DFT results

| formula | space group | system | functional | remark | formation enthalpy [eV] |
|---|---|---|---|---|---|
| Ca2AuNi3Ge4 | P-4m2 | neutral Au-on-Ni antisite (5-fold site), 30-atom cell, from the pure elements | HSE06 | doubtful: it includes the strain energy of another functional's geometry | 0.51 |
| RbK2LaI6 | R3 | neutral point defect La_K (site 1 of 2), 30-site supercell, all Δμ = 0 relative to the elemental phases | HSE06 | doubtful: it includes the strain energy of another functional's geometry | 1.77 |
| Mg5Au6Ga | C2/m | neutral Ga-on-Mg antisite (next to 8 Au, 2 Ga and 4 Mg), 24-atom cell, from the pure elements | HSE06 | doubtful: it includes the strain energy of another functional's geometry | 0.98 |
| CsBiNb2O7 | Pmc21 | neutral Cs vacancy, 44-atom cell, from the pure elements | r2SCAN+D3(BJ) | - | 5.65 |
| ScRhCuSi<sub>2</sub> | I-4m2 | neutral Si<sub>Cu</sub>, 25-atom cell, μ<sub>i</sub> = μ<sub>i</sub>(pure element) | HSE06 | doubtful: it includes the strain energy of another functional's geometry | 0.12 |
| ordered Ba<sub>0.5</sub>Sr<sub>0.5</sub>WO<sub>4</sub> | I-4m2 | neutral V<sub>O</sub> (site 1 of 2), 36-atom cell, μ<sub>i</sub> = μ<sub>i</sub>(pure element) | PBEsol | - | 5.34 |
| YLuSc<sub>2</sub>O<sub>6</sub> | R3 | neutral V<sub>Y</sub>, 40-atom cell, μ<sub>i</sub> = μ<sub>i</sub>(pure element) | r2SCAN+D3(BJ) | - | 14.11 |
| Ga<sub>4</sub>Al<sub>3</sub>As<sub>7</sub> | Imm2 | neutral V<sub>Ga</sub> (site 2 of 4), 28-atom cell, μ<sub>i</sub> = μ<sub>i</sub>(pure element) | LDA | doubtful: it includes the strain energy of another functional's geometry | 3.66 |
| Sc<sub>2</sub>CoNiGa<sub>10</sub> | P4/mmm | neutral Ga<sub>Sc</sub>, 28-atom cell, μ<sub>i</sub> = μ<sub>i</sub>(pure element) | LDA | doubtful: it includes the strain energy of another functional's geometry | 3.22 |
| Rh<sub>2</sub>Ni<sub>5</sub>Al<sub>7</sub> | P2/m | neutral V<sub>Al</sub> (site 4 of 4), 28-atom cell, μ<sub>i</sub> = μ<sub>i</sub>(pure element) | HSE06 | doubtful: it includes the strain energy of another functional's geometry | 2.78 |
| IrPt<sub>2</sub>Zn | Cmmm | neutral V<sub>Pt</sub>, 32-atom cell, μ<sub>i</sub> = μ<sub>i</sub>(pure element) | r²SCAN | - | 1.87 |
| MgRuSi4 | Fmmm | neutral Mg vacancy, 24-atom cell, from the pure elements | PET-OMat-S (machine-learned potential) | - | 0.52 |
| Al<sub>8</sub>NP<sub>7</sub> | P-4m2 | neutral V<sub>Al</sub> (next to 4 P), 64-atom cell, μ<sub>i</sub> = μ<sub>i</sub>(pure element) | LDA | doubtful: it includes the strain energy of another functional's geometry | 4.98 |
| SnBr<sub>2</sub> | P6<sub>3</sub>/m | neutral Br<sub>i</sub>, supercell size: 36 atoms, chemical potential limit: Sn-rich | LDA | doubtful: it includes the strain energy of another functional's geometry | 1.79 |
| HfSn2SiO8 | Immm | neutral O vacancy (next to 1 Si), 24-atom cell, from the pure elements | r²SCAN | - | 4.19 |
| In<sub>5</sub>Al | Cmmm | neutral V<sub>In</sub> (site 3 of 3), supercell size: 36 atoms, chemical potential limit: In-rich | HSE06 | doubtful: it includes the strain energy of another functional's geometry | 0.24 |
| Ni<sub>4</sub>AuS<sub>8</sub> | F-43m | neutral V<sub>S</sub> (3-fold site), 26-atom cell, μ<sub>i</sub> = μ<sub>i</sub>(pure element) | r2SCAN+rVV10 | - | 1.05 |
| Ba<sub>4</sub>ZnAl | P4/mmm | neutral Ar<sub>i</sub>, 24-atom cell, μ<sub>i</sub> = μ<sub>i</sub>(pure element) | PBEsol | - | 1.54 |
| RuRhAl12 | Amm2 | neutral Rh-on-Al antisite (next to 10 Al and 1 Ru), 28-atom cell, from the pure elements | PBEsol | - | -2.12 |
| SnPtSe<sub>4</sub> | P-3m1 | neutral V<sub>Pt</sub>, 48-atom cell, μ<sub>i</sub> = μ<sub>i</sub>(pure element) | SevenNet-0+D3(BJ) (machine-learned potential) | - | 2.16 |
| NiPo | P6<sub>3</sub>/mmc | neutral Po<sub>i</sub>, supercell size: 32 atoms, chemical potential limit: Ni-rich | r2SCAN-L | doubtful: it includes the strain energy of another functional's geometry | 4.30 |
| CsB<sub>3</sub>H<sub>8</sub> | Cmcm | neutral V<sub>B</sub> (5-fold site), 72-atom cell, μ<sub>i</sub> = μ<sub>i</sub>(pure element) | SevenNet-0+D3(BJ) (machine-learned potential) | doubtful: a label or description may not fit the structure that was computed | 0.76 |
| La2BiSbTe2 | P-4m2 | neutral Bi-on-La antisite, 24-atom cell, from the pure elements | r2SCAN+D3(BJ)-ATM | - | 4.72 |
| BaNi<sub>2</sub>Ga<sub>2</sub> | Cmcm | neutral B<sub>i</sub>, 30-atom cell, μ<sub>i</sub> = μ<sub>i</sub>(pure element) | PBEsol | - | 0.18 |